Calculations on C<sub>30</sub>H<sub>20</sub> (P-1) (P = 1 GPa) with HSE06+D3 (remark: doubtful) yield a mean electron mass of 2.91 m_e.

With AK13, we obtain for SbAlBr6 (C2/m) (remark: doubtful) a mean electron mass of 6.92 m_e.